Calculated properties

- matlockite-type BaFI (P4/nmm), -2.25% uniaxial strain along [110]: PBE+D3(BJ) (remark: doubtful: it relaxed to a cell whose proportions differ from the given one's by over 8%) hole mass (harmonic mean over directions) 0.906 m_e, energy relative to the unstrained cell 2.320 meV/atom, uniaxial stress, positive in tension -1.140 GPa